[HISS] InGaNSb in Pmn2₁, (100) surface, 11.5 Å thick film: computed minimum direct energy gap = 1.101 eV